When Mn₃Ta₂O₈ (space group I4₁/a, tetragonal) is calculated with r²SCAN, the shear modulus of elasticity is 46 GPa and the Young's modulus E is 124 GPa. We ran r²SCAN on orthorhombic perovskite SmScO₃ and found that its shear modulus of elasticity is 89 GPa and its Young's modulus E is 230 GPa. When Lu₄Ti₃O₁₂ (space group P1, triclinic) is calculated with r²SCAN, the shear modulus of elasticity is 81 GPa and the Young's modulus E is 207 GPa. When GaSiAsSe (space group P6₃mc, hexagonal) is calculated with r²SCAN+rVV10, the shear modulus of elasticity is 23 GPa and the Young's modulus E is 56 GPa.